DFT results

Crystal; Symmetry; Functional; Computed band gap [eV]
ZrSiSe; P4/nmm; PBEsol; 0.00